Simulation summary

According to HSE06 + spin-orbit coupling, holes in GeSb4S7 (space group P21/m) has a maximum S²σ/τ at 300 K of 5.5 ×10¹⁰ W/(m K² s), a maximum S²σ/τ at 600 K of 13 ×10¹⁰ W/(m K² s) and a maximum S²σ/τ at 900 K of 20 ×10¹⁰ W/(m K² s).

At the r2SCAN meta-GGA level, 8H-zinc sulphide shows a (s11 + s12) at T = 0 K of 6.26 1/TPa, an elastic compliance constant s13 at T = 0 K of -1.89 1/TPa and an elastic compliance constant s33 at T = 0 K of 8.04 1/TPa.

At the r2SCAN meta-GGA level, CdGa4As4Se (space group No. 160) shows an elastic constant C11 of 125 GPa, an elastic constant C12 of 39.0 GPa, an elastic constant C13 of 34.1 GPa, an elastic constant C33 of 143 GPa, an elastic constant C44 of 31.8 GPa and an elastic constant C14 of -10.2 GPa.

At the r²SCAN+rVV10 level, intermetallic BaMg2Bi2 (space group No. 164) (at a temperature of 300 K) shows a phononic part of the thermal conductivity of 7.2 W m-1 K-1, a lattice thermal conductivity κ_pure of isotopically pure material of 7.3 W m-1 K-1, a polycrystalline lattice thermal conductivity (100 nm grain size) of 4.6 W m-1 K-1, a phonon thermal diffusivity Dph of 6.1 mm²/s, a constant-volume heat capacity of 1.18 MJ/(m³ K) and a heat-capacity-weighted mean anharmonic linewidth relative to frequency (%) of 0.70.

According to r²SCAN+U, NASICON-type MnTi4(PO4)6 has a maximum phonon wavenumber of 1280 1/cm, a highest zone-centre LO frequency of 1275 1/cm, a mean phonon frequency of 501 1/cm, a first-moment Debye temperature of 960 K, a maximum phonon gap width Δω_max of 260 1/cm and a zero-point energy (ZPE) of 93.1 meV/atom.

At the r²SCAN+U level, Ba7Cr(BO3)6 (space group No. 2) (at a temperature of 600 K) shows a cubic anharmonic force as a percentage of the harmonic force at classical thermal displacements of 22, a Γ_4ph as a percentage of Γ_total for heat-carrying phonons of 16 and a coherence contribution to lattice thermal conductivity in percent of 54.

At the r²SCAN + spin-orbit coupling level, electrons as charge carriers in NH4LiBeF4 (space group No. 33) shows a thermoelectric power at 300 K and a carrier density of 1e+18 cm⁻³ of -438 μV/K, a thermoelectric power at 300 K and a carrier density of 1e+19 cm⁻³ of -244 μV/K and a thermoelectric power at 300 K and a carrier density of 1e+20 cm⁻³ of -85 μV/K.

At the r²SCAN+rVV10 level, CsBa2SnS4Cl (space group No. 140) shows a vib. free energy (50 K) of 26 meV/atom, a vib. free energy (100 K) of 21 meV/atom, a vib. free energy (200 K) of -4 meV/atom, a vib. free energy (298 K) of -39 meV/atom, a vib. free energy (600 K) of -191 meV/atom and a vib. free energy (1000 K) of -452 meV/atom.